* antipolar orthorhombic (Pbca) Hf0.5Zr0.5O2 with Sn on 6.25% of the cation sites, clamped to the polar phase's (001) plane at -2% biaxial strain, in its own lowest orientation, one quasi-random Hf15Zr15Sn2O64 cell: r2SCAN+rVV10 (remark: not checked against measurements) energy referenced to the polar Pca21 film -42.6 meV per formula unit